Calculated properties

PBEsol run on α-cristobalite SiO₂(101) surface with 4.9 single silanol groups per nm², band of the antisymmetric Ru-C stretch of C bonded to O and Ru (mixed with the torsion of OH bonded to Si; one mode per cell) at the reacting site after the step Ru(chd)(CO)3 → Ru(chd)(CO)2* + CO (chd = 1,3-cyclohexadiene), 1.6 nm² per periodic cell (remark: the product may have lower forms) finished: mean bond distance of the stretching bonds = 1.852 angstrom
LAK on r2SCAN geometries run on amorphous indium gallium oxide with an atomic In:Ga ratio of 1:5, O atom (bonded to 3 Ga; 3.85 Å from the defect) at interstitial H (charge -1; as a hydroxyl; nearest metals Ga at 2.3 Å, Ga at 2.5 Å, Ga at 2.6 Å, Ga at 2.7 Å and Ga at 2.7 Å) (remark: such values missed their lab check; a learned potential made the glass; metals trap two of the electrons, and in HSE06 such forms are almost never as stable as charge +1; includes a lasting rearrangement of the glass) finished: electric quadrupole coupling constant C_Q of the O-17 nucleus = 4.16 MHz
r²SCAN run on S-substituted In₂O₃ (Ia-3, 4.17% of the O sublattice, dopant concentration 1.9×10²¹ cm⁻³), periodic array of neutral dopants, at the undoped r2SCAN lattice, site symmetry 1 (remark: not checked against measurements) finished: average bond length around S = 2.422 angstrom, minimum nearest-neighbour distance of S = 2.347 angstrom, maximum nearest-neighbour distance of S = 2.493 angstrom, distance of S from the ideal lattice position = 0.21 angstrom, mean nearest-neighbour distance at the substitution site in the pristine host = 2.188 angstrom
ωB97X-D3(BJ) run on gaseous V(NtBu)F3⁻, doublet, anion of: (tert-butylimido)trifluorovanadium finished: lowest Hirshfeld atomic spin density among the F atoms = 0.01, max. Hirshfeld spin on any one F atom = 0.04
RPBE//rev-vdW-DF2 run on SiF₂ adsorbed on the Ir (100) facet (remark: the same calculation in rev-vdW-DF2 missed its lab check on binding energies) finished: adsorption free energy in the harmonic approximation at 200 °C and 10 Pa = -1.56 eV, adsorption free energy in the harmonic approximation at 300 °C and 10 Pa = -1.30 eV, adsorption free energy in the harmonic approximation at 400 °C and 10 Pa = -1.05 eV
r²SCAN run on ceria (CeO₂) (Fm3̄m), interstitial K atom finished: Q_Bader(K), q = +1 = 0.73 e
rev-vdW-DF2 on r2SCAN+rVV10 geometries run on one Nb atom on free-standing monolayer 1T-PtSe2 with one Pt vacancy (remark: the same calculation in r2SCAN+rVV10 missed its lab check; may not be converged) finished: energy of the transition state for crossing the sheet, with the free atom as zero = -4.49 eV
transition-state theory with Eckart tunneling on ωB97M-V//ωB97X-D3(BJ) run on gas-phase protolysis MoH(NH2)Cp2 + NH3 → Mo(NH2)2Cp2 + H2 (remark: this method missed its lab check on rates) finished: log10 P_rxn (per collision, T = 100 °C, high-pressure limit) = -30.3, log10 P_rxn (per collision, T = 200 °C, high-pressure limit) = -24.9, log10 P_rxn (per collision, T = 300 °C, high-pressure limit) = -21.3, log10 P_rxn (per collision, T = 400 °C, high-pressure limit) = -18.7
RPBE run on Cl at the bcc W Σ5 (310)[001] symmetric tilt GB, Γ = 1/0.79 atoms/nm² (remark: the same calculation in r2SCAN missed its lab check) finished: segregation energy at the most stable site, relative to a substitutional site in bulk W (negative = favorable segregation) = -2.06 eV
DD-PBE0 on HSE06 geometries run on zinc-blende GaP, complex of a vacancy on the Ga sublattice and N incorporated on the P sublattice, net charge -1, S = 1 spin state, roughly trigonal (C_3v) (remark: such values missed their lab check; not corrected for spin contamination) finished: spin-spin contribution to the zero-field splitting D = 771 MHz, absolute value of the rhombic ZFS parameter E (spin-spin part) = 0.00 MHz
r2SCAN+rVV10 run on HfF₄ surface with (100) orientation, ligand transfer F* + Ti(NMe2)4 → NMe2* + TiF(NMe2)3, which hands NMe2 to a top Hf atom (originally bonded to 6 F), 1.52 nm² slab cell (remark: not checked against measurements) finished: energy of the most strongly bound state found relative to the separated reactants = -2.68 eV, ΔE (most strongly bound state found → separated products) = 2.07 eV
r²SCAN run on V-substituted Ge (Fd-3m, dopant site fraction 3.12%, dopant density 1.4×10²¹ cm⁻³), neutral dopants in a periodic supercell, undoped r2SCAN lattice parameters, without SOC, CBM taken at L (remark: not checked against measurements) finished: doping-induced shift of the lowest level of the split valence band edge (majority spin) = -0.309 eV, weight of the valence band maximum (VBM) state in its lowest split level, majority spin = 71 %, ΔE on doping, 2nd-lowest split VBM level (majority spin) = 1.125 eV, share of the valence-band-edge spectral weight in its second-lowest split component (majority spin) = 9 %, shift on doping of the third-lowest level into which the valence band edge splits, majority spin = 1.616 eV, majority-spin spectral weight of the third-lowest split valence-band-edge level = 16 %